* single Pt-for-Ti substitution 0.4 Å under the mixed Si–Ti termination of TiSi(210), in the b < c < a setting: RPBE on rescaled rev-vdW-DF2 geometries (remark: the same calculation in rev-vdW-DF2 missed its lab check on pure metals) E_sub (Pt replacing Ti, solid Pt and Ti as references) -0.08 eV, energy of the impurity at this site relative to the same kind of site 5.1 Å deep (negative means more stable here) -1.71 eV
* substitutional Sb on the Nb site in amorphous Ni60Nb40, site-averaged: PBEsol on r2SCAN geometries (remark: not checked against measurements; a learned potential made the glass; only 2 sites gave a value) E_f of the substitutional defect relative to bulk Sb and bulk Nb -0.10 eV
* S on one Ti site 0.2 Å below the TiN(100) surface, optimized geometry has S off its nominal site: RPBE on rescaled rev-vdW-DF2 geometries (remark: the same calculation in rev-vdW-DF2 missed its lab check on pure metals; run without spin, though it may be magnetic; metastable, as the impurity lies over 1 eV lower away from the site) E_f(S_Ti) referenced to H2S(g) − H2(g) and solid Ti 4.78 eV, energy of the impurity at this site relative to the same kind of site 4.2 Å deep (negative means more stable here) -2.91 eV
* Nb in place of one Ru atom 4.4 Å below the Ru(10-11) surface: BEEF-vdW on rescaled rev-vdW-DF2 geometries (remark: the same calculation in rev-vdW-DF2 missed its lab check on pure metals) E_sub (Nb replacing Ru, solid Nb and Ru as references) -0.63 eV
* substitutional K on the Zr site in amorphous ZrB2, site-averaged: DFT-r2SCAN (remark: not checked against measurements; a learned potential made the glass) E_f of the substitutional defect relative to bulk K and bulk Zr 5.00 eV
* single Rh-for-Ta substitution 1.2 Å under the terminating Si plane of TaSi2(10-12): RPBE on rescaled rev-vdW-DF2 geometries (remark: the same calculation in rev-vdW-DF2 missed its lab check on pure metals) E_sub (Rh replacing Ta, solid Rh and Ta as references) -0.15 eV, energy of the impurity at this site relative to the same kind of site 4.2 Å deep (negative means more stable here) -1.00 eV
* Mo(111) with one Mo atom 2.5 Å below the surface replaced by Ti: rev-vdW-DF2 (remark: this method missed its lab check on pure metals) E_sub (Ti replacing Mo, solid Ti and Mo as references) -0.65 eV, energy of the impurity at this site relative to the same kind of site 5.2 Å deep (negative means more stable here) -0.06 eV
* C49-TiSi2(021), Si-terminated, with one Si at 5.4 Å depth replaced by Rh, lattice constants in the order a < c < b: rev-vdW-DF2 (remark: this method missed its lab check on pure metals; the real surface would probably be partly covered by its own adatoms) E_sub (Rh replacing Si, solid Rh and Si as references) 0.70 eV
* B on Ta's site in amorphous TaC, mean over sites: PBEsol on r2SCAN geometries (remark: not checked against measurements; a learned potential made the glass) E_f of the substitutional defect relative to bulk B and bulk Ta 3.10 eV
* substitutional V on the Ta site in amorphous Ta4N, site-averaged: PBEsol on r2SCAN geometries (remark: not checked against measurements; a learned potential made the glass) E_f of the substitutional defect relative to bulk V and bulk Ta -0.19 eV
* Ga on Ta's site in amorphous Cu50Ta50, mean over sites: DFT-r2SCAN (remark: not checked against measurements; a learned potential made the glass; only 2 sites gave a value) E_f of the substitutional defect relative to bulk Ga and bulk Ta -0.27 eV
* Ni(100) (FM state) with Br on one Ni site 1.7 Å deep, optimized geometry has Br off its nominal site: r2SCAN+rVV10 on rescaled rev-vdW-DF2 geometries (remark: the same calculation in rev-vdW-DF2 missed its lab check on pure metals; metastable, as the impurity lies over 1 eV lower away from the site) substitutional defect formation energy E_f (Br source: gaseous HBr − ½ H2, Ni sink: ferromagnetic solid Ni) 2.89 eV, energy of the impurity at this site relative to the same kind of site 5.2 Å deep (negative means more stable here) -0.22 eV
* Ti_Ta defect at a depth of 3.3 Å in N-terminated ε-TaN(10-11): rev-vdW-DF2 (remark: this method missed its lab check on pure metals) E_sub (Ti replacing Ta, solid Ti and Ta as references) -0.72 eV
* Zr substituting for one Al atom at a depth of 2.1 Å in Al/Ni-terminated NiAl(110): r2SCAN+rVV10 on rescaled rev-vdW-DF2 geometries (remark: the same calculation in rev-vdW-DF2 missed its lab check on pure metals) E_sub (Zr replacing Al, solid Zr and Al as references) 0.98 eV, energy of the impurity at this site relative to the same kind of site 4.2 Å deep (negative means more stable here) -0.27 eV
* Rh substituting for one Al atom in the outermost atomic layer of Al-terminated Al3Ta(110): RPBE on rescaled rev-vdW-DF2 geometries (remark: the same calculation in rev-vdW-DF2 missed its lab check on pure metals) E_sub (Rh replacing Al, solid Rh and Al as references) -0.15 eV, energy of the impurity at this site relative to the same kind of site 5.3 Å deep (negative means more stable here) 0.10 eV
* substitutional V on the Zr site in amorphous Ru50Zr50, site-averaged: PBEsol on r2SCAN geometries (remark: not checked against measurements; a learned potential made the glass; only 1 site gave a value) E_f of the substitutional defect relative to bulk V and bulk Zr 1.22 eV
* substitutional Pd on the Ti site in amorphous Ti35Al15N50, site-averaged: DFT-r2SCAN (remark: not checked against measurements; a learned potential made the glass) E_f of the substitutional defect relative to bulk Pd and bulk Ti 2.90 eV
* Zr_Rh in the outermost atomic layer of Rh(100): BEEF-vdW on rescaled rev-vdW-DF2 geometries (remark: the same calculation in rev-vdW-DF2 missed its lab check on pure metals) E_sub (Zr replacing Rh, solid Zr and Rh as references) -2.40 eV, energy of the impurity at this site relative to the same kind of site 3.7 Å deep (negative means more stable here) -0.32 eV
* substitutional Zn at a top-layer Si site of Ni/Si-terminated NiSi(010), crystal axes b, a, c in order of increasing length: r2SCAN+rVV10 on rescaled rev-vdW-DF2 geometries (remark: the same calculation in rev-vdW-DF2 missed its lab check on pure metals) E_sub (Zn replacing Si, solid Zn and Si as references) 0.24 eV, energy of the impurity at this site relative to the same kind of site 5.0 Å deep (negative means more stable here) -0.46 eV
* Rh occupying a single Ru vacancy in CsCl-type RuSi, 4.2 Å below the mixed Ru–Si termination of the (110) surface: BEEF-vdW on rescaled rev-vdW-DF2 geometries (remark: the same calculation in rev-vdW-DF2 missed its lab check on pure metals) E_sub (Rh replacing Ru, solid Rh and Ru as references) -0.03 eV